Computed values

r²SCAN+rVV10//rev-vdW-DF2 run on SiH3 adsorbed on Ru(0001) precovered with 11.8 Si per nm², 1.02 nm² cell (remark: the same calculation in rev-vdW-DF2 missed its lab check on clean surfaces; the surface itself rearranges; the layer rearranges into a lower form than its reference) finished: E_form using SiH4 gas and H2 gas as references = -1.13 eV, ΔE_ads relative to the clean surface (positive = weaker adsorption) = 1.85 eV
r²SCAN+rVV10 run on (111)-oriented Si with 100% of its top-layer atoms carrying one CH3 apiece, etch step (*Si)3Si(CH3) + HF(g) → (*Si)2SiF(CH3) + *SiH (HF breaking the Si-Si back bond), supercell cross-section 1.15 nm² (remark: its k-points omit Γ, so the gap may be too wide) finished: highest occupied level of the slab relative to the vacuum level before reaction = -4.10 eV, position of the slab's lowest empty level prior to reaction, with the vacuum level set to zero = -2.71 eV